First-principles data

InGa$_{2}$Te$_{2}$Se (Cm) (+3% biaxial strain in the (001) plane) was studied in rVV10, where its theoretical band gap equals 0.40 eV.
intermetallic CoCu$_{4}$In (F$\bar{4}$3m) was studied in PET-OMat-S (machine-learned potential) (remark: not the ground state), where its shear modulus (Hill average) equals 38.75 GPa, its Young's modulus (Hill average) equals 104.9 GPa, its elastic constant C11 equals 158.7 GPa, its elastic constant C12 equals 99.22 GPa, its elastic constant C44 equals 46.23 GPa and its Poisson's ratio (Hill average) equals 0.353.
Within rev-vdW-DF2, PbSi$_{2}$CGe$_{2}$ (Imm2) is found to have a density of states within about 0.2 eV of the Fermi level of 0.368 states/eV per atom.
Within r²SCAN, MgZn2O3 (P-3m1) is found to have an energy relative to the Imm2 structure of 21.45 meV/atom.
VTeSe (P2/m) was studied in LDA, where its magnetic moment equals 0.20 μB per atom.
intermetallic Ta$_{2}$NbPd$_{6}$Al$_{3}$ (Cmmm) was studied in SCAN, where its density of states within about 0.4 eV of the Fermi level equals 0.572 states/eV per atom.
NaTl3Br4 (Cmmm) (+1% uniaxial strain along [010]) was studied in r²SCAN (remark: without LO-TO splitting), where its highest zone-center phonon equals 115 cm⁻¹.
Within r2SCAN+D3(BJ)-ATM, Fr$_{2}$PIBr$_{4}$ (I4mm) is found to have a volume of 41.5 Å³ per atom.
Within PBEsol, Sn5S2Se2Te (R3m) (+2.4% biaxial strain in the (10-10) plane, other dimensions held) is found to have a lowest optical phonon at the zone centre (negative if imaginary) of -56.68 cm⁻¹.
RbMgTlF$_{4}$ (rubidium magnesium thallium fluoride) (I4mm) (-1.2% biaxial strain in the (001) plane) was studied in r2SCAN+D4 (remark: without LO-TO splitting), where its highest zone-center phonon equals 483 cm⁻¹.
Fe$_{3}$Co$_{4}$Ge (iron cobalt germanide) (P4/mmm) (at 4 GPa) was studied in LDA (VWN), where its magnetic moment equals 1.76 μB per atom.
Within SCAN+rVV10, K3SbTe4 (I-43m) is found to have a volume of 37.6 Å³ per atom.
Within r²SCAN, Ag$_{2}$Ga$_{2}$SSe$_{3}$ (C2) (+0.8% biaxial strain in the (001) plane) is found to have a volume of 24.0 Å³ per atom.
Ag$_{3}$NbSe$_{3}$Te (R3m) was studied in WC, where its formation energy equals -0.34 eV per atom.
Within r²SCAN, intermetallic TiCu$_{5}$ (Cmmm) is found to have a lowest optical phonon at the zone centre (negative if imaginary) of 142.7 cm⁻¹.
Within HSE12, AuF$_{3}$ (gold fluoride) (R$\bar{3}$m) is found to have a theoretical band gap of 0.00 eV.